Within rVV10, Rb$_2$Zn$_2$H$_4$ClF (space group I4/mmm) is found to have a calculated VBM–CBM gap of 0.00 eV.
MgBeSbH (space group P3m1) was studied in MACE-MPA-0 (machine-learned potential), where its volume per atom equals 15.7 Å³ per atom.
AuSn (space group I4/mmm) was studied in r2SCAN, where its N(E) within ~0.4 eV of E$_F$ equals 0.445 states/eV per atom.
Within HISS, ordered Mg$_{0.2}$Hg$_{0.8}$S$_{0.2}$Te$_{0.8}$ (space group Imm2) (uniaxial strain ε = -2% along [001]) is found to have a calculated E$_g$ (direct) of 0.676 eV, an E$_{strained}$ − E$_{unstrained}$ of 1.075 meV per atom and a uniaxial stress (tension positive) of -0.521 GPa.
GaBiS4 (space group Cmmm) was studied in PBEsol (remark: without LO-TO splitting), where its highest phonon wavenumber at q = 0 (without LO–TO splitting) equals 288 cm^-1.
Within GAM, TaRu$_5$Si$_4$ (space group P4/mmm) (biaxial ε$_∥$ = +0.75%, (110) plane) (remark: doubtful) is found to have an E$_{strained}$ − E$_{unstrained}$ of 1.889 meV per atom.
Within GAM, InSi (space group Cmcm) is found to have a volume per atom of 19.9 Å³ per atom.
When unstrained AlSb (zincblende, F-43m) is measured, the band gap is 1.6 eV (0 K). wurtzite AlSb (biaxial ε$_∥$ = -0.75%, (0001) plane) was studied in HSE06, where its calculated VBM–CBM gap equals 1.65 eV.